rVV10 run on ReNCl4 (I4, no. 79), under 6 GPa pressure (remark: without LO-TO splitting) finished: top optical phonon = 971 cm⁻¹
r2SCAN run on Cd3Zn4Se7 (R3m), +2% biaxial strain in the (0001) plane (remark: without LO-TO splitting) finished: top optical phonon = 235 cm⁻¹
WC run on GaSbO4 (F-43m, no. 216) (remark: without LO-TO splitting) finished: top optical phonon = 946 cm⁻¹
LDA run on ZnCu2GeTe4 (I-4, no. 82) (remark: without LO-TO splitting) finished: top optical phonon = 214 cm⁻¹
rVV10 run on In4SSe (C2/m) (remark: without LO-TO splitting) finished: top optical phonon = 156 cm⁻¹
rVV10 run on MoSbBi (I4/mmm), +0.5% biaxial strain in the (001) plane (remark: without LO-TO splitting) finished: top optical phonon = 228 cm⁻¹
HSE06 run on Ga3La2Eu (P4/mmm, no. 123) (remark: without LO-TO splitting) finished: top optical phonon = 123 cm⁻¹
HSE12 run on Nb2Pt (I4/mcm) (remark: without LO-TO splitting) finished: top optical phonon = 278 cm⁻¹
PBEsol0+SOC run on BaCdO2 (P3121) (remark: without LO-TO splitting) finished: top optical phonon = 576 cm⁻¹
LDA run on Pb2TlCsCl6 (R3, no. 146) (remark: doubtful: it relaxed to a cell whose proportions differ from the given one's by over 8%; without LO-TO splitting) finished: top optical phonon = 258 cm⁻¹
MACE-MPA-0 (machine-learned potential) run on CdZnSn2O6 (R3), on the lattice of CoZnSn2O6 (remark: without LO-TO splitting) finished: top optical phonon = 638 cm⁻¹
PET-MAD-S 1.6 (machine-learned potential) run on InRu3V2 (P4/mmm, no. 123) (remark: without LO-TO splitting) finished: top optical phonon = 324 cm⁻¹
HSE06 run on La2O (P63mc) (remark: without LO-TO splitting) finished: top optical phonon = 226 cm⁻¹
optB88-vdW run on Sc2S2Te (P-3m1, no. 164) (remark: without LO-TO splitting) finished: top optical phonon = 315 cm⁻¹
MACE-MPA-0+D3(BJ) (machine-learned potential) run on VF5 (Cc, no. 9), under 2 GPa pressure (remark: without LO-TO splitting) finished: top optical phonon = 790 cm⁻¹
GFN1-xTB (tight binding) run on Ga3AlPAs3 (Amm2), +0.75% biaxial strain in the (001) plane (remark: without LO-TO splitting) finished: top optical phonon = 322 cm⁻¹
r2SCAN run on WAs2 (C2/m, no. 12), +1.2% biaxial strain parallel to (010) (remark: without LO-TO splitting) finished: top optical phonon = 277 cm⁻¹
MACE-MPA-0 (machine-learned potential) run on MgPb5ZnTe7 (R3m), on the lattice of MgCd5ZnTe7 (remark: without LO-TO splitting) finished: top optical phonon = 253 cm⁻¹
PET-OMat-S (machine-learned potential) run on IrRbF6 (R-3m, no. 166) (remark: without LO-TO splitting) finished: top optical phonon = 628 cm⁻¹
PBEsol run on Al6ZnCa2 (C2/m, no. 12) (remark: without LO-TO splitting) finished: top optical phonon = 346 cm⁻¹
r2SCAN run on Pd2PtTi (P4/mmm, no. 123), in the unit cell of HfPtPd2 (remark: without LO-TO splitting) finished: top optical phonon = 182 cm⁻¹
PBEsol run on BaPd2Ge (R-3m) (remark: without LO-TO splitting) finished: top optical phonon = 205 cm⁻¹
r2SCAN run on SnBaNa2Br6 (R3, no. 146) (remark: without LO-TO splitting) finished: top optical phonon = 160 cm⁻¹
HSE06 run on AlFe4VSi2 (R-3m, no. 166), -2.25% biaxial (10-10) strain at constant perpendicular cell length (remark: without LO-TO splitting) finished: top optical phonon = 439 cm⁻¹